First-principles data

| Formula | Space group | Case | Method | Result |
|---|---|---|---|---|
| B19 MoIr | Pmma | +1% biaxial strain in the (001) plane | vdW-DF2 | lowest zone-centre optic mode frequency (negative when imaginary) 68.23 cm⁻¹ |
| trigonal ordered Si₀.₅Ge₀.₃₇₅Sn₀.₁₂₅ | P3m1 | - | hybrid DFT (HSE06) | lowest zone-centre optic mode frequency (negative when imaginary) 54.27 cm⁻¹ |
| gahnite (zinc aluminate) | - | (110) biaxial strain, ε = -3% | hybrid DFT (HSE06) | calculated minimum direct band gap 6.055 eV |
| tetragonal ordered Hg₀.₂Zn₀.₈S₀.₂Te₀.₈ | I-4 | - | PBE0-1/3 | mean atomic volume 27.7 Å³/atom |